Calculated properties

We ran r2SCAN on a Zn atom (bonded to 4 O; 3.82 Å from the defect) at an O vacancy holding two H (charge 0; as two H on metals; the missing O was bonded to 1 In, 1 Ga and 2 Zn; nearest metals Ga at 1.9 Å, Zn at 2.2 Å, In at 2.4 Å, Zn at 2.5 Å and Ga at 3.5 Å) in amorphous InGaZnO4 quenched at 3 K/ps (remark: such values missed their lab check; a learned potential made the glass; the sign means little, as η is near 1) and found that its quadrupole coupling C_Q of ⁶⁷Zn is 31.8 MHz and its field-gradient asymmetry η is 0.91.